We ran DFT-HSE06 on a defect pair of a nitrogen dopant on an oxygen site and an indium vacancy (N$_{\mathrm{O}}$–V$_{\mathrm{In}}$) in bixbyite diindium trioxide (Ia$\bar{3}$, No. 206) (charge +1, spin 1/2, on the In site with 6 O at a mean 2.19 Å, about C1 symmetry, nucleus: In with 5 O at 2.09 to 2.24 Å, 3.45 Å from the atom with the most spin) (remark: this charge is never the stable one) and found that its NQCC of ¹¹⁵In is -152 MHz, its nuclear quadrupole coupling asymmetry η is 0.81 and its local spin population from Voronoi analysis is 0.001 electrons.